YScZnIn(110) surface in F4̄3m, thickness t = 7.5 Å by r2SCAN meta-GGA → work function Φ 3.85 eV
Co3Al4 in R-3m, (10-11) surface, 3.4 Å film by optB86b-vdW+SOC → work function Φ 4.28 eV
Mg₅Rh₄Pt(110) surface in P4/mmm, thickness t = 6.6 Å by r2SCAN meta-GGA → work function Φ 4.40 eV
Rh₅AgIn₄(101) surface in P4/mmm, thickness t = 12.5 Å by SG4 → work function Φ 3.87 eV
FePt4Pd in P4/mmm, (101) surface, 10.6 Å film by r2SCAN meta-GGA → work function Φ 5.06 eV
Ti3Ru2Sn3 in P-62m, (10-10) surface, 6.3 Å film by r2SCAN meta-GGA → work function Φ 4.28 eV
WSb2S in C2/m, (110) surface, 15.6 Å film by N12 → work function Φ 4.14 eV
Ru4Ni in Immm, (001) surface, 13.1 Å film by r2SCAN meta-GGA → work function Φ 4.44 eV